Computed values

a-InGaZnO<sub>4</sub> obtained at a quenching rate of 3 K ps⁻¹, O atom (neighbours Zn at 2.00 Å (which has 4 O), In at 2.24 Å (6 O), In at 2.25 Å (6 O), In at 2.26 Å (6 O); 2.58 Å from the defect) at interstitial H (charge 0; as H on metal; nearest metals Zn at 1.8 Å, Zn at 1.9 Å, In at 2.5 Å, Ga at 2.8 Å and Zn at 3.4 Å)
functional: LAK on r²SCAN geometries
remark: a learned potential made the glass; the structure isn't a minimum in HSE06; this form is never the stable one in HSE06
s-like net spin within the atom's PAW radius: 0.003 electrons
atomic p spin population (PAW sphere): 0.085 electrons